Simulation summary

crystal	theory	remark	result
film of CoGa on CdSe(10-10)	r2SCAN with HSE06 band edges	this method failed a lab check: a barrier's change between two contacts on one III–V crystal; this method failed a lab check: a barrier's change between two nitrides or other such compounds on Si or Ge	Ec − EF at the interface -0.04 eV; EF − Ev at the interface 1.46 eV
film of TaPd₂ on Ge(110)	r²SCAN	-	areal energy density of the interface 0.40 J/m2
I4/mmm Tb₂O₂Te(101)/Pn-3m SiC₂N₄(110) heterojunction	r2SCAN+rVV10 with HSE06 band edges	4f levels left out	barrier height for holes going from Tb₂O₂Te to SiC₂N₄ 1.49 eV; barrier height for electrons going from SiC₂N₄ to Tb₂O₂Te -2.31 eV
P-3m1 BaMg₂Bi₂(10-11)/I-42m Zr₃GeO₈(103) junction	r2SCAN+rVV10	-	ideal work of separation (W_sep) 1.71 J/m2; shortest interatomic distance across the interface 1.95 Å; interface dipole barrier -1.38 eV
Pm-3n W(100)/Cmcm TiSi₂(010) junction	r2SCAN+rVV10	-	ideal work of separation (W_sep) 5.36 J/m2; shortest interatomic distance across the interface 2.48 Å; work function difference (W minus TiSi₂) 0.99 eV
a-GeO₂/Si₃Ge	dielectric-dependent PBE0	a learned potential made the glass; this method failed its lab check	theoretical band-gap energy of the gate insulator 6.645 eV
film of IrSn on GaAs(001)	r²SCAN	-	areal energy density of the interface 0.87 J/m2
Pm-3m PrHg(100) on a Cm InGa₃N₄(010) [wurtzite (11-20)] substrate	r2SCAN+rVV10 with HSE06 band edges	this method failed a lab check: a barrier's change between two metals on one substrate; 4f levels left out	Ec − EF at the interface 0.53 eV; EF − Ev at the interface 1.66 eV
P-3m1 TiS₂(0001)/Cmc2₁ Mg₂PN₃(100) heterojunction	r2SCAN+rVV10 with HSE06 band edges	-	barrier height for holes going from TiS₂ to Mg₂PN₃ 0.52 eV; barrier height for electrons going from Mg₂PN₃ to TiS₂ -4.02 eV
film of EuSi₂ on Si(001), with interfacial Te	r2SCAN with HSE06 band edges	this method failed its lab check	Ec − EF at the interface 0.44 eV; EF − Ev at the interface 0.68 eV
P6₃/mmc V₂AlC(0001)/F-43m AlAs(110) junction	r2SCAN+rVV10	-	shortest interatomic distance across the interface 2.36 Å; interface dipole barrier 0.64 eV
arsenene monolayer on an AuIn₂(111) electrode	r2SCAN+rVV10	-	unrelaxed separation energy per unit area 0.499 J/m2; sheet-to-surface distance 2.671 Å; work function Φ of the contact 4.225 eV; ΔE_vac on adding the sheet 0.073 eV